Within GFN1-xTB (tight binding), PtRu₇ (P6̄m2) is found to have a minimum optical phonon frequency ω_min at the Γ point (imaginary modes negative) of 18.96 1/cm. NiFr₂H₄ (I4/mmm) was studied in r²SCAN, where its compression modulus equals 13 GPa. Pb₂In₆Ba (P4/mmm) was studied in optPBE-vdW, where its ΔE_f equals -0.13 eV atom⁻¹. IrNaS₂ (P3̄m1) was studied in r2SCAN+D3(BJ), where its ΔE_f equals -0.94 eV atom⁻¹. PdPt3Si4 (Cm) was studied in rSCAN (remark: doubtful: it includes the strain energy of another functional's geometry), where its ΔE_f equals -0.63 eV atom⁻¹. Al₄Ni₂PtIr (I4mm) was studied in PET-OMat-S (machine-learned potential), where its compression modulus equals 177 GPa. Within SevenNet-0 (machine-learned potential), Pt₆CoFe (I4/mmm) is found to have a second-order elastic constant C44 of 55.56 GPa, a polycrystalline Poisson's ratio ν (Hill average) of 0.342, a longitudinal sound speed in the polycrystalline material of 3.512 km/s, a v_t (polycrystal) of 1.720 km/s and a Debye temperature Θ_D from the average sound velocity of 235.4 K. Within PET-MAD-S 1.6 (machine-learned potential), TaTiNbMo3 (P21/m) is found to have a ΔE_f of -0.10 eV atom⁻¹.